{"formula": "Ga₂AlAsSb₂", "sg": "Imm2", "case": "-2% (001) biaxial strain", "xc": "GGA-PBE", "average volume per atom [A^3/atom]": 27.2}
{"formula": "Fe2Ti4Ge5", "sg": "Ibam", "xc": "GGA-PBE", "average volume per atom [A^3/atom]": 14.9}